[r2SCAN] B11 TiAu (space group P4/nmm), Ca substituting for Ti, 1 in 16: density of electronic states g(E) within roughly 0.4 eV on either side of the Fermi level = 0.635 states/eV per atom
[PBEsol] PuCl3 (space group P63/m): lattice constant a = 7.288 Å, c = 4.155 Å; vs measured: a = 7.394, c = 4.243 Å (hexagonal)
[PBEsol] PdRh₂(0001) slab (space group P3̄m1), 6.6 Å thick layer: density of electronic states g(E) within roughly 0.2 eV on either side of the Fermi level = 2.340 states/eV per atom
[PBEsol+SOC] Mn3Sb, (111) film, about 9 Å thick, with Ni for the outermost Mn: WF = 4.5 eV
[OFR2] niobium diselenide (space group P6₃/mmc), Pt_Nb (site 2 of 2), substitution level 1/16 (remark: doubtful: it includes the strain energy of another functional's geometry): substitutional energy = 2.2 eV
[vdW-DF3-opt1] MoNi2 (space group I4/mmm), (001) surface, 10.7 Å film: E_surf = 2.5 J/m²
[PBEsol] PbSn₃Mn₂ (space group Fmm2): ΔEf = 0.1 eV/atom
[PBEsol] Ga₅Mn₂ (space group P4/mbm), vanadium at the Mn position, substitution level 1/12: substitutional energy = -0.2 eV
[r2SCAN] PdRhSc₂(110) slab (space group P4/mmm), 6.8 Å thick layer: E_surf = 1.5 J/m²
[PBEsol] Pt₃GeBi₅ (space group P31m) (remark: doubtful): density of electronic states g(E) within roughly 0.2 eV on either side of the Fermi level = 0.474 states/eV per atom
[HISS] BeGeN₂(100) slab (space group Pna2₁), 5.1 Å thick layer: ionization potential = 6.7 eV
[mBEEF] SrTe2 (space group I4/mcm), (100) surface, 6.9 Å film: ionization potential = 5.6 eV
[PBEsol] SnSrF₆ (space group R3̄), Ga_Sn, substitution level 1/4: net magnetic moment of the simulation cell (spin only) = 1 μ_B, maximum local spin moment = 0.156 μ_B
[r2SCAN] MnSrAsO₆ (space group P312), Oᵢ⁰, supercell of 27 atoms: maximum host-atom displacement = 1.267 Å
[r²SCAN+SOC] InPd₃Nb₁₂ (space group Pmmm), V_Nb⁰ (site 4 of 5), 32-atom supercell, referenced to the pure elements (remark: doubtful: it includes the strain energy of another functional's geometry): energy of formation = 2.4 eV
[PBEsol] TiMnIrZn (space group F-43m): ΔEf = -0.4 eV/atom